DFT results

MACE-MPA-0 (machine-learned potential) gives Zr<sub>2</sub>Ta<sub>3</sub>Ir (space group R-3m, #166) (remark: without LO-TO splitting) a highest optical phonon frequency at Γ of 116 cm⁻¹. PET-OMat-S (machine-learned potential) gives Mg5ZnO6 (space group R32) (+1% biaxial strain in the (0001) plane, other dimensions held) an energy difference ΔE with respect to the unstrained lattice of 2.014 meV per atom and an average in-plane normal stress (+ tensile, − compressive) of 2.734 GPa. BEEF-vdW gives Hf<sub>2</sub>TiTe<sub>6</sub> (space group C2/m, #12) a V/N of 31.1 Å³ per atom. WC gives Sc2SeS (space group P63/mmc) a formation energy from the elements of -1.93 eV per atom.